Computed values

According to r²SCAN, a ZrAs/GaN(000-1) stack has an interface energy E_int of 0.17 J/m2.
At the r²SCAN level, V3Rh on GaN(10-10) shows an interface energy E_int of 1.76 J/m2.
According to r²SCAN, a Sb/AlGaAs₂(001) stack has an interface energy E_int of 0.70 J/m2.
According to r²SCAN, Er3Si5 on Si(110), with segregated Te has an interface energy E_int of 0.43 J/m2.
According to r²SCAN, Mo on Ga2AsSb(001) has an interface energy E_int of 1.23 J/m2.
According to r²SCAN, a CaSi/Si(001) stack, with interfacial W has an interface energy E_int of 0.70 J/m2.
At the r²SCAN level, W on Ga2AsSb(001) shows an interface energy E_int of 1.85 J/m2.
At the r²SCAN level, a NiB/c-BN(001) stack shows an interface energy E_int of 3.77 J/m2.